Calculated properties

Compound	Symmetry	Case	Theory	Remark	Result
niobium disilicide (NbSi$_{2}$)	P6$_{2}$22	Co solute, chemical potentials bounded by the elemental phases or spontaneous vacancy formation, competing compounds not considered	optB86b-vdW on r2SCAN geometries	the same calculation in r2SCAN missed its lab check	activation energy for Si-vacancy-mediated diffusion at equilibrium under Nb-rich conditions, referenced to the most stable site 2.13 eV; Q (V_Si mechanism, equilibrium, Si-rich, from the most stable site) 3.86 eV
titanium disilicide (TiSi$_{2}$)	Cmcm	Sn solute, chemical potentials bounded by the elemental phases or spontaneous vacancy formation, competing compounds not considered	optB86b-vdW on r2SCAN geometries	the same calculation in r2SCAN missed its lab check	activation energy for Si-vacancy-mediated diffusion at equilibrium under Ti-rich conditions, referenced to the most stable site 0.43 eV; Q (V_Si mechanism, equilibrium, Si-rich, from the most stable site) 1.28 eV
tungsten silicide (WSi$_{2}$)	I4/mmm	Ca solute, chemical potentials bounded by the elemental phases or spontaneous vacancy formation, competing compounds not considered	RPBE on r2SCAN geometries	the same calculation in r2SCAN missed its lab check; may not be converged with the cell's size; this route is in doubt	activation energy for Si-vacancy-mediated diffusion at equilibrium under W-rich conditions, referenced to the most stable site 1.87 eV; Q (V_Si mechanism, equilibrium, Si-rich, from the most stable site) 3.28 eV
iridium monosilicide (IrSi)	Pnma	Ge solute, chemical potentials bounded by the elemental phases or spontaneous vacancy formation, competing compounds not considered	RPBE on r2SCAN geometries	the same calculation in r2SCAN missed its lab check	activation energy for Si-vacancy-mediated diffusion at equilibrium under Ir-rich conditions, referenced to the most stable site 3.04 eV; Q (V_Si mechanism, equilibrium, Si-rich, from the most stable site) 4.53 eV
titanium monosilicide (TiSi)	Pnma	Ca solute, chemical potentials bounded by the elemental phases or spontaneous vacancy formation, competing compounds not considered	RPBE on r2SCAN geometries	the same calculation in r2SCAN missed its lab check; this route is in doubt	activation energy for Si-vacancy-mediated diffusion at equilibrium under Ti-rich conditions, referenced to the most stable site 3.31 eV; Q (V_Si mechanism, equilibrium, Si-rich, from the most stable site) 7.74 eV